Simulation summary

According to HSE06 on r2SCAN geometries, an O atom (bonded to 2 Ga and 1 Zn; 2.82 Å from the defect) at an O vacancy (charge 0; the missing O was bonded to 1 In and 2 Ga; nearest metals Ga at 1.6 Å, In at 1.7 Å, Ga at 2.8 Å, Ga at 3.2 Å and Ga at 3.6 Å) in a-InGaZnO (In:Ga:Zn = 2:3:1) (remark: such values missed their lab check; a learned potential made the glass; includes a lasting rearrangement of the glass) has a nuclear quadrupole coupling constant C_Q of ¹⁷O of 5.08 MHz.